Calculated properties

formula & symmetry & functional & remark & heat of formation [eV atom⁻¹] \\
\hline
monoclinic Re$_3$WTe$_2$S$_2$Se$_4$ & Pm & rev-vdW-DF2 & - & -0.2 \\
tetragonal Ru$_4$CoPt$_3$Al$_8$ & I4/mmm & PET-OMat-S (machine-learned potential) & - & -0.9 \\
TiWCo5IrAl4 & Pmmm & MACE-MPA-0 (machine-learned potential) & - & -0.4 \\
tetragonal CsAgCdS$_2$ & I$\bar{4}$m2 & r²SCAN & - & -0.8 \\
CrGa3 & I4/mmm & r²SCAN & not the ground state & 0.0 \\
orthorhombic VClBr$_3$ & Pmn2$_1$ & mBEEF & doubtful: it includes the strain energy of another functional's geometry & -1.1 \\
orthorhombic TaCo$_2$B$_4$ & Immm & SevenNet-0 (machine-learned potential) & - & -0.5 \\
hexagonal Pd$_2$Ge$_3$ & P6$_3$/mmc & r²SCAN & - & -0.2 \\
monoclinic Bi$_5$GeS$_5$ & C2/m & r²SCAN & - & -0.2 \\
monoclinic IrNiCu$_3$Al$_5$ & Cm & vdW-DF-C09 & doubtful: it includes the strain energy of another functional's geometry & -0.4 \\
TaAsS & Immm & HSE06 & - & -0.7 \\
tetragonal Nb$_5$MnIr$_4$ & P4/mmm & BEEF-vdW & doubtful: it includes the strain energy of another functional's geometry & -0.4 \\
cubic TiPdNiGa & F$\bar{4}$3m & AM05 & - & -0.6 \\
trigonal Sb$_6$SeTe$_8$ & P3m1 & SevenNet-l3i5 (machine-learned potential) & doubtful: it includes the strain energy of another functional's geometry & -0.1 \\
hexagonal FeCoSn & P6$_3$/mmc & PBEsol & - & 0.1 \\
tetragonal Ni$_2$AuCuIn$_8$ & P422 & PET-OMat-S (machine-learned potential) & - & -0.1 \\
La2TbAg & No. 44 & MACE-MPA-0 (machine-learned potential) & not the ground state & -0.1 \\
tetragonal PdPtAuZn & I4/mmm & r²SCAN & - & -0.4 \\
Ga3InAlN5 & R3m & LDA & - & -0.5 \\
orthorhombic Ga$_2$Te$_5$ & Cmc2$_1$ & N12 & doubtful: it includes the strain energy of another functional's geometry & -0.2 \\
monoclinic RuNiCo$_4$ & C2/m & BEEF-vdW & doubtful: it includes the strain energy of another functional's geometry & 0.4 \\
rhombohedral In$_2$Ga$_3$N$_3$Sb$_2$ & R3m & r²SCAN & - & -0.1 \\
rhombohedral In$_4$GaPSb$_4$ & R3m & HSE06 & - & -0.2 \\
Cs2PbF2Br4 & I4/mmm & PET-MAD-S 1.6 (machine-learned potential) & - & -1.8 \\
monoclinic Cr$_3$NiP$_4$ & Cm & PET-OMat-S (machine-learned potential) & - & -0.5 \\
trigonal FrLi$_3$S$_2$ & P$\bar{3}$m1 & r²SCAN & - & -1.2 \\
tetragonal In$_2$GaAl$_2$Sb$_5$ & I$\bar{4}$m2 & optB88-vdW & - & -0.2 \\
orthorhombic Al$_5$SeS$_4$ & Immm & HSE06 & - & -0.5 \\
trigonal CaLaAu$_2$Pb$_2$ & P$\bar{3}$m1 & LDA & doubtful: it includes the strain energy of another functional's geometry & -0.7 \\
Au3Ag4Co2In3 & P3m1 & r2SCAN+rVV10 & doubtful: it includes the strain energy of another functional's geometry & 0.1 \\
trigonal PtTeSe & P$\bar{3}$m1 & r2SCAN+D3(BJ) & - & -0.4 \\
tetragonal In$_4$AlSb$_4$As & I$\bar{4}$m2 & HSE06 & doubtful: it includes the strain energy of another functional's geometry & -0.3 \\